crystal, space group, functional, remark, bulk/shear modulus ratio, longitudinal sound velocity [km s⁻¹], transverse elastic wave velocity vt [km s⁻¹], average sound velocity [km s⁻¹], Debye temperature (ΘD) [K], minimal lattice thermal conductivity (k_min) [W m⁻¹ K⁻¹]
Tb2Ni12As7, P-6, DFT-r2SCAN, "metallic, and in good metals electrons carry most of the heat", 2.97, 5.07, 2.44, 2.75, 343, 0.97
orthorhombic CaMgPtIn, Cmc21, DFT-r2SCAN, "metallic, and in good metals electrons carry most of the heat", 2.16, 3.85, 2.06, 2.30, 243, 0.56
monoclinic Ni3P2, C2/m, DFT-r2SCAN, "metallic, and in good metals electrons carry most of the heat", 2.58, 6.35, 3.21, 3.60, 472, 1.4
orthorhombic Ga2MoO4(SeO3)2, Pnma, DFT-r2SCAN, -, 1.54, 4.28, 2.53, 2.80, 352, 0.92